Calculations on an O atom (bonded to 2 In, 1 Ga and 1 Zn; 3.01 Å from the defect) at an O vacancy (charge 0; the missing O was bonded to 2 In and 1 Ga; nearest metals In at 1.7 Å, In at 2.1 Å, Ga at 2.4 Å, Ga at 3.1 Å and Ga at 3.4 Å) in non-crystalline InGaZnO4 formed by cooling at 270 kelvin per picosecond with DFT-r2SCAN (remark: such values missed their lab check; a learned potential made the glass; the structure isn't a minimum in HSE06) yield a nuclear quadrupole coupling constant C_Q of ¹⁷O of -1.44 MHz and an electric-field-gradient (EFG) asymmetry η of 0.81.